First-principles data

According to SCAN, trigonal AlBN$_{2}$ [#156] (-2.4% biaxial strain parallel to (0001)) has an atomic volume of 7.9 Å³/atom.